Simulation summary

According to RPA, on RPBE's structures, rutile-type iridium oxide(1 1 0) (sites: 1) has an adsorption energy ΔE_ads of H at the random-phase approximation (RPA) level of -1.31 eV.
At the RPA, on RPBE's structures level, the (111) surface of TiZnGa2 [P4/mmm] (sites: 1) shows an adsorption energy ΔE_ads of H at the random-phase approximation (RPA) level of -0.21 eV, an adsorption energy ΔE_ads of S at the random-phase approximation (RPA) level of -1.88 eV and an E_ads(H) − E_ads(S) (RPA) of 1.66 eV.
According to RPA, on RPBE's structures, Pt₅MgAs(0 0 1) [P4/mmm, No. 123] has an adsorption energy ΔE_ads of H at the random-phase approximation (RPA) level of -0.37 eV, a CO adsorption energy E_ads calculated within the random-phase approximation (RPA) of -1.07 eV and an adsorption energy difference (H minus CO) in the random phase approximation of 0.70 eV.
At the RPA, on RPBE's structures level, CuPtPd₆(1 1 1) [Fm-3m, No. 225] shows an adsorption energy ΔE_ads of H at the random-phase approximation (RPA) level of -0.53 eV, a CO adsorption energy E_ads calculated within the random-phase approximation (RPA) of -1.46 eV and an adsorption energy difference (H minus CO) in the random phase approximation of 0.92 eV.
According to RPA, on RPBE's structures, the (112) surface of MnRhAl2 [I4/mmm] (sites: 1) has an adsorption energy ΔE_ads of H at the random-phase approximation (RPA) level of -0.11 eV.
According to RPA, on RPBE's structures, half-Heusler CuMgSb(1 1 0) (sites: 1) has an adsorption energy ΔE_ads of H at the random-phase approximation (RPA) level of -0.23 eV.
According to RPA, on RPBE's structures, PbRh₂Gd₂(1 1 2) [Immm, No. 71] (sites: 1) has an adsorption energy ΔE_ads of H at the random-phase approximation (RPA) level of -0.61 eV.
At the RPA, on RPBE's structures level, Cu₄Pd₃Mn(0 0 1) [Immm, No. 71] shows an adsorption energy ΔE_ads of H at the random-phase approximation (RPA) level of -0.47 eV.
According to RPA, on RPBE's structures, CuPtNi₂(1 1 1) [P4/mmm, No. 123] has an adsorption energy ΔE_ads of H at the random-phase approximation (RPA) level of -0.54 eV.
According to RPA, on RPBE's structures, the (111) surface of NdPt3 [Pm-3m] has an adsorption energy ΔE_ads of H at the random-phase approximation (RPA) level of -0.76 eV, a CO adsorption energy E_ads calculated within the random-phase approximation (RPA) of -1.61 eV and an adsorption energy difference (H minus CO) in the random phase approximation of 0.84 eV.
According to RPA, on RPBE's structures, Au₇Li(1 1 1) [Fm-3m, No. 225] (sites: 1) has an adsorption energy ΔE_ads of H at the random-phase approximation (RPA) level of 0.09 eV, an adsorption energy ΔE_ads of Cl at the random-phase approximation (RPA) level of -0.72 eV and an E_ads(H) − E_ads(Cl) (RPA) of 0.81 eV.
According to RPA, on RPBE's structures, Pt₃Mg(1 1 1) [Pm-3m, No. 221] has an adsorption energy ΔE_ads of H at the random-phase approximation (RPA) level of -0.55 eV, a CO adsorption energy E_ads calculated within the random-phase approximation (RPA) of -1.38 eV and an adsorption energy difference (H minus CO) in the random phase approximation of 0.83 eV.
According to RPA, on RPBE's structures, Pd₈As₂Te(1 0 0) [C2/m, No. 12] has an adsorption energy ΔE_ads of H at the random-phase approximation (RPA) level of -0.64 eV.
According to RPA, on RPBE's structures, V₃CP(1 3 0) [Cmcm, No. 63] (sites: 1) has an adsorption energy ΔE_ads of H at the random-phase approximation (RPA) level of -0.66 eV.